Simulation summary

formula  symmetry  system  functional  remark  result  experiment
β-HgS  F-43m  I substituting for S, 1 in 16  DFT-PBEsol  -  lattice parameter a 5.945 Å; average distance from the dopant site to its 4 nearest neighbors 3.021 Å; relative change in volume per atom 3.182 %  -
zincblende cadmium selenide(110)  -  thickness t = 12.9 Å  DFT (r2SCAN)  -  electron affinity 4.35 eV  CdSe (P63mc): electron affinity = 4.95 eV (approximate value)
GaAlAs2  -  (11-20) film, about 8 Å thick ({110} on the underlying cubic axes), with P for the outermost As  DFT (LDA)  -  electron affinity 4.48 eV  -
La2ScTiO6  I4/m, No. 87  -  DFT-PBEsol  doubtful  mean atomic volume 12.4 Å^3/atom  -
TaVN  P4/nmm, No. 129  -  PET-OMat-S (machine-learned potential)  -  elastic modulus C44 99.05 GPa  -
ZrSiSe (zirconium silicon selenide)  P4/nmm, No. 129  (100)-oriented surface, thickness t = 9.0 Å  DFT-PBE  -  work function Φ 4.55 eV  -
SrCaMg4  P6_3mc, No. 186  -  PET-MAD-S 1.6 (machine-learned potential)  -  mean atomic volume 30.4 Å^3/atom  -
PtS2  -  sheet  hybrid DFT (HSE06)  -  electron affinity 4.40 eV  -
InBr3  -  sheet  DFT-PBEsol  -  mean distance to the closest neighbouring atom 2.685 Å; thickness between the outermost atoms 3.108 Å; lattice parameter a 6.749 Å; mean interatomic distance between indium and its 6 nearest neighbouring atoms 2.685 Å  -
fcc lanthanum(001)  -  thickness t = 10.3 Å  DFT (r2SCAN)  -  work function Φ 2.67 eV  La (α, hexagonal, P63/mmc): work function = 3.5 eV
Pb2Sn4S3Se3  Pm  neutral Pb vacancy (next to 5 S and 1 Se), 24-atom cell  DFT (r2SCAN)  -  calculated width of the largest electronic gap close to EF 0.317 eV; calculated E_LUMO − E_HOMO 0.317 eV  -
A15 Nb3Pb  -  Bi-on-Pb substitution, substitution level 1/8  DFT-PBE  -  lattice parameter a 5.368 Å; average distance from the dopant site to its 12 nearest neighbors 3.003 Å; relative change in volume per atom 0.058 %  -
InGa5S6  -  free-standing 2D crystal  DFT-PBE  doubtful  IP 6.27 eV  -
GaTaO4  Pmc21  (010) surface, 15.0 Å film  DFT-PBE  -  mean distance to the closest neighbouring atom 1.954 Å; film thickness t from the outermost nuclear positions 14.25 Å; shortest interatomic distance 1.934 Å  -
GeSi5P7N  Pm, No. 6  -  DFT-PBE  -  mean interatomic distance between nitrogen and its 3 nearest neighbouring atoms 1.771 Å; mean interatomic distance between phosphorus and its 3 nearest neighbouring atoms 2.282 Å  -
Co3Cu  I4/mmm, No. 139  -  DFT-PBEsol  -  mean atomic volume 10.6 Å^3/atom  -